{"formula": "SbTe2 (11-22)", "sg": "No. 164", "xc": "r2SCAN+rVV10", "surface energy [J/m^2]": 0.25}
{"formula": "LiSnBr3 (10-10)", "sg": "No. 161", "xc": "r2SCAN+rVV10", "surface energy [J/m^2]": 0.26}
{"formula": "Hg3Cd8FeTe12", "sg": "P1", "case": "(100) surface", "xc": "r2SCAN+rVV10", "remark": "may be polar", "surface energy [J/m^2]": 0.49}
{"formula": "La3AlC3 (1 0 1)", "sg": "No. 51", "xc": "r2SCAN+D4", "remark": "perhaps lowered by a distortion", "surface energy [J/m^2]": 0.96}
{"formula": "BiTiRuO6 (0001)", "sg": "No. 149", "xc": "DFT (r2SCAN)", "surface energy [J/m^2]": 0.57}
{"formula": "NiGaSn (1 0 0)", "sg": "No. 216", "case": "spin-unpolarized", "xc": "r2SCAN+rVV10", "surface energy [J/m^2]": 1.51}
{"formula": "Dy2Fe14Al3 (11-23)", "sg": "No. 160", "xc": "DFT (r2SCAN)", "surface energy [J/m^2]": 1.95}
{"formula": "Ga2GeSe (1 1 2)", "sg": "No. 122", "xc": "DFT (r2SCAN)", "surface energy [J/m^2]": 0.76}